We ran CCSD(T)//ωB97X-D3(BJ) on gaseous ZrI3 (name: zirconium triiodide) (remark: not checked against measurements; probably a little low, as the bonds to iodine come out too short) and found that its EA_v is 1.39 eV. We ran RPBE + harmonic transition-state theory on rescaled r2SCAN geometries and vibrations on $\mathrm{H_{i}}$ diffusion in dititanium nitride (P4$_2$/mnm) (no tunneling, in the slowest direction, within the (001) plane) (remark: not checked against measurements; rough, as the barrier is comparable to kT) and found that its log₁₀ D (D in m²/s) at 100 °C is -19.2, its log₁₀ D (D in m²/s) at 400 °C is -13.6, its log₁₀ D (D in m²/s) at 800 °C is -11.0, its diffusion E$_a$ (local Arrhenius slope, 400 °C) is 0.92 eV and its log10 of the diffusion pre-exponential factor D$_0$ (m²/s) at 400 °C is -6.7. We ran HSE06 ΔSCF on r2SCAN+rVV10 geometries on a Hf atom (in C12H27HfO3; bonded to 3 O, and to 2 N of the surface) of the adsorbed product of the step N-H* + Hf(OtBu)4 → N-Hf(OtBu)3* + tBuOH on (0001) face of beta-Si$_3$N$_4$ bearing 6.0 NH$_2$ and 6.0 NH species per square nanometre (coverage 0.67 per nm²) (remark: not checked against measurements; the product may have lower forms; less sure for a transition metal in a compound) and found that its core-level Hf 4f7/2 binding-energy shift (relative to Hf bonded to 4 O in gaseous Hf(OtBu)4) is -1.07 eV. We ran HSE06 on r2SCAN+rVV10 geometries on wurtzite-structure GaN with 6.25% cation-site occupancy by hafnium and 2.08% charge-compensating metal-site vacancies (stress-free, one quasi-random Ga44Hf3N48 cell, lowest unconstrained path found for polarization reversal in 48 formula units) (remark: not checked against measurements) and found that its ΔE$_{sw}$ (switching barrier) is 97.0 meV per formula unit. When gaseous InMe2(AsH3)⁺ (singlet, cation of: (arsine)dimethylindium) is calculated with ωB97X-D3(BJ), the center–ligand internuclear distance R(In–C) is 2.097 angstrom, the In–As distance is 2.798 angstrom, the θ(As–In–C) is 101 deg and the C–In–C angle is 158 deg. When an unsupported 4-cation-layer ZrO$_2$ (111) slab cleaved from the centrosymmetric orthorhombic Pbcn phase (indexed on a 5.0 × 5.6 × 5.2 Å cell, bare) is calculated with one-shot HSE06 on r2SCAN+rVV10 orbitals and geometries (remark: not checked against measurements; the Pbcn crystal isn't quite a minimum; it may have no barrier to the lower form; only metastable; the k-mesh can miss a band edge), the ionization energy averaged over both surfaces is 7.80 eV, the average electron affinity (EA) of the top and bottom surfaces is 2.14 eV and the theoretical VBM–CBM gap (counting any surface states) is 5.66 eV. We ran r2SCAN molecular dynamics on a recoiling C atom in SiC (F-43m) (bonded to 4 Si, 184-atom cell at 0 K, kicked along [0.75 0.4 1], 54° from pointing at a bonded neighbour, on a line that passes 1.0 Å from the C atom 2.9 Å ahead, one trajectory after a recoil of 27.1 eV) and found that its PKA kinetic energy at t = 270.61 fs is 0.51 eV. When adsorbed CHCC on Mo(111) is calculated with r2SCAN+rVV10//rev-vdW-DF2 (remark: the same calculation in rev-vdW-DF2 missed its lab check), the formation energy relative to CH$_4$(g) and H$_2$(g) is 2.92 eV. When B penetration into Ru(0001) (1.7 B atoms/nm², from its most stable site on the surface to that up to 2.15 Å deep) is calculated with BEEF-vdW + harmonic transition-state theory on rescaled rev-vdW-DF2 geometries and vibrations (remark: not checked against measurements), the common logarithm of the first-order rate constant (s⁻¹) at 200 °C is -5.1, the common logarithm of the first-order rate constant (s⁻¹) at 300 °C is -2.0 and the common logarithm of the first-order rate constant (s⁻¹) at 400 °C is 0.2. When Ni on Si's site in zinc-blende SiGe (F-43m) (an ordered alloy, net spin 1 μB at charge -1 and 2 μB at charge -2) is calculated with HISS (remark: the spin is unsure; such values missed their lab check), the E$_{em}$ for electron capture at q = -1 (vertical, if radiative) is 0.49 eV, the vertical defect-to-conduction-band transition energy, initial charge -2 is 0.72 eV, the vertical emission energy for radiative capture of a hole by the defect in charge state -2 is 0.63 eV and the vertical excitation energy from the VBM to the defect level, initial charge state -1 is 0.86 eV. When the first transition state in the aqueous cleavage of the Si-N bond of Si(NH2)3-NH2 (a cluster model of silicon nitride) by acetic acid (3 further explicit waters, etchant at 1 mol/L, associative path; at this point: Si-O forms) is calculated with ωB97M-V/SMD//B3LYP-D4, the Wiberg bond index (WBI) for the Si-N bond to the departing group is 0.54, the IAO-derived charge of the silicon center is 1.72 e, the partial charge on the leaving nitrogen from intrinsic atomic orbital analysis is -0.79 e and the Wiberg bond index of the forming Si–O bond is 0.25. We ran r2SCAN+rVV10 on polar orthorhombic HfO$_2$ (space group Pca2₁) ((111) film at 0% biaxial strain) and found that its volume per cation is 33.10 Å³, its mean displacement of the anions along the polar axis from the cubic fluorite positions is 0.287 angstrom and its average in-plane stress (positive = tensile, negative = compressive) is 0.0 GPa. When gaseous PO(OMe)⁻ (doublet, anion of: methoxooxophosphorus) is calculated with ωB97X-D3(BJ), the Hirshfeld charge q(P) is -0.16 e, the q$_{Hirshfeld}$(terminal O on central P) is -0.51 e, the methoxo ligand charge (Hirshfeld) is -0.33 e, the spin population (Hirshfeld) of the phosphorus atom is 0.69, the unpaired spin population on the terminal O of the central P from Hirshfeld analysis is 0.21 and the Hirshfeld spin population of the methoxide ligand is 0.10. When the aqueous oxidation of the Si-P bond of SiH2(OH)-PH2 (a cluster model of phosphorus-doped silicon) by peracetic acid (3 further explicit waters, etchant at 1 mol/L, multistep oxidation) is calculated with ωB97M-V/SMD//B3LYP-D4 (remark: this method missed its lab check; the change with temperature is unreliable; B3LYP-D4 and ωB97M-V disagree, so the saddle may be misplaced), the Gibbs energy of activation at 80 °C taken as the largest increase from the reactants or any preceding minimum is 102.8 kJ mol⁻¹ and the log₁₀(k$_{TST}$/s⁻¹) per bond (80 °C, [etchant] = 1 M) is -2.3. We ran scalar-relativistic LDA on the isolated neutral Mo–Re diatomic system (lowest electronic state found, head-on collision, by centre-of-mass energy) (remark: not checked against measurements; lacks spin-orbit coupling, which matters here) and found that its r$_{min}$ at 1 eV is 1.602 angstrom, its r$_{min}$ at 3 eV is 1.566 angstrom, its r$_{min}$ at 10 eV is 1.481 angstrom, its r$_{min}$ at 30 eV is 1.345 angstrom and its r$_{min}$ at 100 eV is 1.144 angstrom. We ran PBEsol ΔSCF on r2SCAN+rVV10 geometries on a C atom (bonded to 2 H, O and C) of intact adsorbed EtOH on adsorbate-free Cu (100) facet (coverage 0.99 per nm²) (remark: not checked against measurements) and found that its core-level C 1s binding-energy shift (relative to C bonded to 2 H, O and C in gaseous EtOH, after adding the adsorbate-free surface's work function) is -1.19 eV. When Al+Nb co-substituted HfO$_2$ with the tetragonal P42/nmc structure (cation-site fractions: 3.12% Al, 3.12% Nb) (stress-free, one quasi-random Hf30AlNbO64 cell) is calculated with PBEsol (remark: the same calculation in r2SCAN+rVV10 missed its lab check; the tetragonal cell has distorted in this method), the energy difference from the polar Pca2_1 phase, E − E(Pca2_1) is 49.5 meV per formula unit. We ran optB88-vdW//rev-vdW-DF2 on Al/Ni-terminated NiAl(110) with adsorbed CNH (remark: the same calculation in rev-vdW-DF2 missed its lab check) and found that its energy of formation from CH$_4$(g), NH$_3$(g) and H$_2$(g) is 2.00 eV. When the reaction Ga* + 3 F* + 2 Hacac(g) → Ga vacancy + GaF(acac)2(g) + 2 HF(g) at a top Ga atom (originally bonded to 5 F) on glassy GaF$_3$ (1.39 nm² cell) is calculated with RPBE//r2SCAN+rVV10 (remark: r2SCAN+rVV10 missed its lab check on which materials etch; one site of one small amorphous model), the overall energy of reaction per atom etched is 1.24 eV. When an O atom (bonded to 2 In and 2 Zn; 3.16 Å from the defect) at an O vacancy (charge 0; the missing O was bonded to 3 In and 1 Zn; nearest metals In at 1.5 Å, In at 2.0 Å, In at 2.4 Å, Zn at 2.5 Å and Zn at 3.1 Å) in InGaZnO$_4$ in the amorphous phase is calculated with r2SCAN (remark: such values missed their lab check; a learned potential made the glass), the oxygen-17 quadrupolar coupling C_Q is 3.88 MHz and the quadrupolar asymmetry parameter η$_Q$ is 0.75. When the reaction Si-CH3 + H2 → Si-H + CH4 of one molecule with one Si-CH3 bond in organosilica glass (SiCOH) with Si:CH3 = 3:2 (model composition Si$_{27}$C$_{18}$O$_{45}$H$_{54}$) (at one 1.84 Å bond picked as typical, with the attacked Si bonded to 3 O and 1 C, and the leaving C to 3 H and 1 Si at angles of 110°, 110° and 111° to the bond, with the molecule beside it, before it reacts) is calculated with r2SCAN+rVV10 (remark: the glass is a bond-switching model), the distance between the attacked Si and the leaving C is 1.84 angstrom, the Si(attacked)–H(attacking, from the molecule) distance is 4.36 angstrom, the distance of the transferred hydrogen from the incoming molecule's attacking hydrogen is 0.75 angstrom and the distance between the leaving C and the transferred H is 4.25 angstrom. When an isolated pair of neutral Mn and Sr atoms (lowest electronic state found, the interaction energy over the bare nuclei's repulsion) is calculated with scalar-relativistic r2SCAN (remark: not checked against measurements), the screening function of the repulsive pair potential at 0.6 Å is 0.0389, the screening function of the repulsive pair potential at 0.7 Å is 0.0268, the screening function of the repulsive pair potential at 0.8 Å is 0.0179, the screening function of the repulsive pair potential at 0.9 Å is 0.0119, the screening function of the repulsive pair potential at 1 Å is 0.00822 and the screening function of the repulsive pair potential at 1.1 Å is 0.00566. We ran RPBE-D3//r2SCAN+rVV10 on octafluorocyclobutane adsorbed on amorphous SiO2 with 4.1 Si-CH3 per nm² (coverage 0.69 per nm², intact) (remark: not checked against measurements; one small patch, and a learned potential made the glass) and found that its adsorption energy, defined as E(adsorbate/surface) − E(surface) − E(free adsorbate) is -0.22 eV. When a Si atom (in C3H9Si; bonded to 3 C, and to As of the surface) of the adsorbed product of the step SiMe3(NMe2) → SiMe3* + NMe2* on pristine GaAs (110) facet (coverage 0.74 per nm²) is calculated with PBEsol ΔSCF on r2SCAN+rVV10 geometries (remark: its lab check passed, but had no case like this; the product may have lower forms), the Si 2p3/2 XPS binding energy referred to the vacuum level of the surface before adsorption and calibrated to a single measured peak is 105.14 eV.